| Formula | Symmetry | Case | Method | Magnetic moment [μ_B/atom] |
|---|---|---|---|---|
| Co2ZnAl3 | P4/mmm | (110) surface, 6.1 Å film | DFT (PBEsol) | 0.10 |